Computed values

K2MgH4 (I4/mmm)
functional: DFT-PBEsol
E_f: -0.29 eV per atom